DFT results

We ran DFT-PBE on a neutral Rh vacancy in RhPtO4 [#65] (24-atom supercell, elemental reference states) (remark: doubtful: it includes the strain energy of another functional's geometry) and found that its energy of formation is 4.0 eV.